Simulation summary

Formula & Space group & System & Functional & Remark & Result \\
\hline
B diffusion in the Cu bulk & - & - & r²SCAN & this method missed its lab check & migration barrier of interstitial B 0.96 eV \\
zincblende gallium arsenide & F$\bar{4}$3m & silicon–vacancy defect pair (Si$_{As}$–V$_{Ga}$), charge -1, spin 1/2, about Cs symmetry, nucleus: Si with 3 Ga at 2.40 Å, part of the defect, 4.15 Å from the atom with the most spin & DD-PBE0 on HSE06 geometries & this charge is never the stable one; the isotropic part lacks core polarization & isotropic part of the ²⁹Si hyperfine tensor -1.93 MHz; anisotropic ²⁹Si hyperfine constant b (A∥ = a + 2b) 0.86 MHz \\
the third transition state in the aqueous cleavage of the Si-O bond of SiF3-OSi(OH)3 (a cluster model of SiO2) by H3PO4 & - & 1 further explicit water, etchant at 1 mol/L, associative path; at this point: H transfer & B3LYP-D4/C-PCM & - & d(Si–O) for the bond to the leaving group 1.849 angstrom; magnitude of the imaginary frequency ν‡ 607 cm^-1 \\
Sb-doped CdTe (F-43m, 2.3×10²⁰ cm⁻³, 1.56% of Te sites substituted) & - & periodically arranged neutral impurities, cell dimensions from r2SCAN+rVV10 for the undoped crystal, no spin-orbit interaction & r²SCAN & not checked against measurements; its carriers are neither clearly free nor bound & CBM energy of the doped crystal relative to the pristine CBM, after alignment at the host cores 0.028 eV; spectral weight retained by the conduction band edge 100 %; Sb contribution to the conduction band minimum 0.7 % \\